At the PET-OMAD-S (machine-learned potential) level, monoclinic silver tin indium telluride AgSn2InTe4 in P2/m shows a mean atomic volume of 28.3 A^3/atom.